DFT results

La2GeI2 (R-3m), Te substituting for I, 12.5% Te / rev-vdW-DF2 / lattice constant a 4.441 Å / lattice constant c 32.41 Å / mean distance from the doped site to its 3 nearest neighbours 3.133 Å / change in volume per atom -0.474 %